Simulation summary

crystal; case; functional; remark; result
subsurface S_i beneath Al/Co-terminated CoAl(110); 1.5 S atoms/nm², most stable site 2.15 to 4.3 Å deep; r2SCAN+rVV10 on rescaled rev-vdW-DF2 geometries; "the same calculation in rev-vdW-DF2 missed its lab check on pure metals; the slab may have a lower magnetic state; magnetic, but relaxed without spin; metastable, as a structure with a displaced host atom lies lower"; "sulfur absorption energy from H2S gas with release of H2 gas (positive = endothermic) 5.14 eV; relative energy (on-surface sulfur taken as zero) 7.28 eV"
Nb(110) with subsurface interstitial B; 1.6 B atoms/nm², most stable site 2.15 to 4.3 Å deep; rev-vdW-DF2; this method missed its lab check on pure metals; "B absorption energy E_abs referenced to gas-phase BH3 − 3/2 H2 (negative values are exothermic) -0.92 eV; relative energy (on-surface boron taken as zero) -0.09 eV"
subsurface interstitial H under the Al-terminated θ-CuAl2(001) surface; 1.4 H atoms/nm², most stable site 2.15 to 5 Å deep; RPBE on rescaled rev-vdW-DF2 geometries; the same calculation in rev-vdW-DF2 missed its lab check on pure metals; "absorption energy per H atom with respect to H2 gas (negative when exothermic) 0.56 eV; relative energy (on-surface hydrogen taken as zero) 0.52 eV"
subsurface interstitial O under the Si/Ti-terminated C54-TiSi2(131) surface; axes a < b < c, 1.4 O atoms/nm², most stable site up to 2.15 Å deep; r2SCAN+rVV10 on rescaled rev-vdW-DF2 geometries; "the same calculation in rev-vdW-DF2 missed its lab check on pure metals; run without spin, though it may be magnetic"; "oxygen absorption energy from H2O gas with release of H2 gas (positive = endothermic) 0.29 eV; relative energy (on-surface oxygen taken as zero) 2.32 eV"
tetragonal MoSi2(110) (Mo/Si-terminated) with P in a subsurface interstitial site; 1.9 P atoms/nm², most stable site 2.15 to 4.3 Å deep; r2SCAN+rVV10 on rescaled rev-vdW-DF2 geometries; "the same calculation in rev-vdW-DF2 missed its lab check on pure metals; metastable, as a structure with a displaced host atom lies over 1 eV lower"; "P absorption energy E_abs referenced to gas-phase PH3 − 3/2 H2 (negative values are exothermic) 5.77 eV; relative energy (on-surface phosphorus taken as zero) 7.48 eV"
interstitial Cl beneath the Al-terminated (110) surface of γ-TiAl; indices of the four-atom cell, 1.5 Cl atoms/nm², most stable site up to 2.15 Å deep; RPBE on rescaled rev-vdW-DF2 geometries; "the same calculation in rev-vdW-DF2 missed its lab check on pure metals; metastable, as a structure with a displaced host atom lies lower"; "ΔE_abs = E(host + Cl) + ½ E(H2, gas) − E(host) − E(HCl, gas) 3.08 eV; relative energy (on-surface chlorine taken as zero) 4.13 eV"
atomic nitrogen occupying a subsurface interstice of the stepped Ru(10-15) facet; 1.0 N atoms/nm², most stable site up to 2.15 Å deep; BEEF-vdW on rescaled rev-vdW-DF2 geometries; the same calculation in rev-vdW-DF2 missed its lab check on pure metals; "N absorption energy E_abs referenced to gas-phase NH3 − 3/2 H2 (negative values are exothermic) 1.30 eV; relative energy (on-surface nitrogen taken as zero) 1.60 eV"
Ti(0001) with subsurface interstitial C; 1.9 C atoms/nm², most stable site up to 2.15 Å deep; r2SCAN+rVV10 on rescaled rev-vdW-DF2 geometries; "the same calculation in rev-vdW-DF2 missed its lab check on pure metals; magnetic, but relaxed without spin"; "C incorporation energy referenced to gaseous CH4 minus 2 H2 (negative means exothermic) -0.41 eV; relative energy (on-surface carbon taken as zero) -0.74 eV"
atomic hydrogen occupying a subsurface interstice of the stepped Rh(211) facet; 1.4 H atoms/nm², most stable site 2.15 to 4.3 Å deep; rev-vdW-DF2; -; absorption energy per H atom with respect to H2 gas (negative when exothermic) 0.34 eV
interstitial P in the subsurface of Si-terminated Mo3Si(110); 1.5 P atoms/nm², most stable site up to 2.15 Å deep; BEEF-vdW on rescaled rev-vdW-DF2 geometries; "the same calculation in rev-vdW-DF2 missed its lab check on pure metals; a host atom moved far off its site; metastable, as a structure with a displaced host atom lies lower"; "P absorption energy E_abs referenced to gas-phase PH3 − 3/2 H2 (negative values are exothermic) 1.66 eV; relative energy (on-surface phosphorus taken as zero) 2.88 eV"
interstitial C in the subsurface of Al-terminated Al3Ti(110); 1.4 C atoms/nm², most stable site 2.15 to 5 Å deep; BEEF-vdW on rescaled rev-vdW-DF2 geometries; the same calculation in rev-vdW-DF2 missed its lab check on pure metals; "C incorporation energy referenced to gaseous CH4 minus 2 H2 (negative means exothermic) 1.64 eV; relative energy (on-surface carbon taken as zero) -0.65 eV"
F absorbed interstitially beneath the Ru/Si mixed-terminated RuSi(110) surface (CsCl-type structure); 1.4 F atoms/nm², most stable site up to 2.15 Å deep; BEEF-vdW on rescaled rev-vdW-DF2 geometries; "the same calculation in rev-vdW-DF2 missed its lab check on pure metals; a host atom moved far off its site; metastable, as a structure with a displaced host atom lies lower"; "ΔE_abs = E(host + F) + ½ E(H2, gas) − E(host) − E(HF, gas) 4.38 eV; relative energy (on-surface fluorine taken as zero) 5.27 eV"
Ir(100) with subsurface interstitial P; 1.7 P atoms/nm², most stable site 2.15 to 4.3 Å deep; BEEF-vdW on rescaled rev-vdW-DF2 geometries; "the same calculation in rev-vdW-DF2 missed its lab check on pure metals; the real surface reconstructs, unlike this one; a host atom moved far off its site"; P absorption energy E_abs referenced to gas-phase PH3 − 3/2 H2 (negative values are exothermic) 1.42 eV
subsurface F_i beneath Si/Ti-terminated Ti5Si3(0001); 2.1 F atoms/nm², most stable site up to 2.15 Å deep; BEEF-vdW on rescaled rev-vdW-DF2 geometries; "the same calculation in rev-vdW-DF2 missed its lab check on pure metals; not fully relaxed"; ΔE_abs = E(host + F) + ½ E(H2, gas) − E(host) − E(HF, gas) -1.03 eV
interstitial C in the subsurface of Si-terminated ZrSi2(021); axes c < a < b, 1.6 C atoms/nm², most stable site up to 2.58 Å deep; rev-vdW-DF2; "this method missed its lab check on pure metals; a host atom moved far off its site"; "C incorporation energy referenced to gaseous CH4 minus 2 H2 (negative means exothermic) 2.09 eV; relative energy (on-surface carbon taken as zero) 0.66 eV"
subsurface N_i beneath Al/Ru-terminated RuAl(110); 1.3 N atoms/nm², most stable site 2.15 to 4.3 Å deep; rev-vdW-DF2; this method missed its lab check on pure metals; "N absorption energy E_abs referenced to gas-phase NH3 − 3/2 H2 (negative values are exothermic) 1.16 eV; relative energy (on-surface nitrogen taken as zero) 1.26 eV"